MgZr$_2$Co$_3$ (P4/mmm, #123) by r2SCAN -> electric field gradient V$_{zz}$ at Mg -0.40 ×10²¹ V/m², electric field gradient asymmetry η at the magnesium nucleus 0.00, absolute value of the nuclear quadrupole coupling constant of magnesium 1.91 MHz, position of the highest-frequency peak in the magnesium NQR spectrum 0.574 MHz, electric field gradient V$_{zz}$ at Zr 1.34 ×10²¹ V/m², electric field gradient asymmetry η at the zirconium nucleus 0.00
Ag$_2$PtO$_4$ (C2/m, #12) by r2SCAN -> size of the spin moment per silver atom with spin-orbit interaction included 0.21 μB, size of the spin moment per platinum atom with spin-orbit interaction included 0.33 μB, net spin moment μ$_S$ from a spin-orbit calculation 1.93 μB per formula unit
Ba$_2$FeRuO$_6$ (Fm$\bar{3}$m, #225) by GW (G0W0@r²SCAN) -> computed E$_g$ (direct) 1.63 eV, QP renormalization factor Z$_{VBM}$ 0.69, quasiparticle renormalization factor Z at the CBM 0.68
TiV$_3$Mn$_4$ (Pmmm, #47) by r2SCAN -> 11 component of the elastic stiffness tensor in Voigt notation 170 GPa, 12 component of the elastic stiffness tensor in Voigt notation 12.9 GPa, 13 component of the elastic stiffness tensor in Voigt notation -4.2 GPa, 22 component of the elastic stiffness tensor in Voigt notation 168 GPa, 23 component of the elastic stiffness tensor in Voigt notation 35.5 GPa, 33 component of the elastic stiffness tensor in Voigt notation 175 GPa